DFT results

## 4H-SiC, nearest-neighbor N_C–F_i pair, ground-state structure at each charge state q
HSE06 results
remark: not checked against measurements
lowest principal elastic dipole moment at charge 0 (positive sign: defect expands the lattice): 7.4 eV
median of the three elastic dipole tensor eigenvalues for the defect with charge 0 (positive when the crystal tends to expand): 8.5 eV
highest principal component of the elastic dipole tensor, P_max (charge state 0, positive for expansion of the host): 9.0 eV

## ferroelectric orthorhombic HfO2, nearest-neighbor Si_Hf–V_O pair, ground-state structure at each charge state q
HSE06 results
remark: not checked against measurements
minimum eigenvalue of the elastic dipole tensor P(q = +2), electron chemical potential at the VBM (positive for a defect that expands the host): -12.2 eV
second-largest principal value of the elastic dipole tensor Pij at q = +2 with the Fermi level at the valence band edge (positive sign for expansion): -3.0 eV
highest principal component of the elastic dipole tensor, P_max (charge state +2, Fermi level at the valence band maximum, positive for expansion of the host): 5.1 eV